When the initial uptake of (cyclopentadienyl)tris(dimethylamido)hafnium with no inhibitor on bare molybdenum(110) versus amorphous SiO₂, OH coverage 4.1 nm⁻² (partial pressure of the precursor: 10 Pa) is calculated with transition-state theory on optB88-vdW//r2SCAN+rVV10 (no better than guessing on published processes) (remark: r2SCAN+rVV10 missed its lab check on sticking probabilities; first steps on ideal surfaces, not a film's selectivity; one patch of a glass that a learned potential made; the slab has a lower form; this approach missed its lab check on selectivity; uptake on Mo(110) may be too high), the base-10 logarithm of the uptake rate on Mo(110) relative to SiO₂ at 150 °C is 0.0, the base-10 logarithm of the uptake rate on Mo(110) relative to SiO₂ at 250 °C is 0.0 and the base-10 logarithm of the uptake rate on Mo(110) relative to SiO₂ at 350 °C is 0.0.